Computed values

At the WC level, CoMg₂Sn (No. 194) (+2% uniaxial strain along [11-20]) shows a calculated band gap of 0.00 eV.

According to r2SCAN, RhSrZn (No. 74) has a calculated band gap of 0.00 eV.

According to HSE06, Au₃Ir (No. 221) (on the lattice of IrPd3) has a calculated band gap of 0.00 eV.

At the optB86b-vdW level, BaNiO₃ (No. 186) (-1.5% uniaxial strain along [11-20]) shows a calculated band gap of 1.07 eV.

According to HSE06, Y3AsTe2 (P-3m1) (+1.5% biaxial strain in the (0001) plane) has a calculated band gap of 0.00 eV.

At the LDA level, baddeleyite-type NOTa shows a calculated band gap of 1.83 eV. In the lab, NOTa (P21/c) shows a band gap of 2.5 eV (approximate value).

According to HSE06, Mo₂Si₈TiW (No. 123) has a calculated band gap of 0.00 eV.

At the TASK level, KLiTe₂Zn (No. 119) shows a calculated band gap of 3.03 eV.